zinc-blende GaAs (F-43m), Tc on Ga's site, in its lowest form at each charge
functional: r²SCAN
isotropic principal value of the elastic dipole (positive if it expands the crystal) (charge +1, Fermi level at the valence band top): 0.4 eV

zinc-blende InP (F-43m), Sb on In's site, in its lowest form at each charge
functional: r²SCAN
isotropic principal value of the elastic dipole (positive if it expands the crystal) (charge 0): 5.3 eV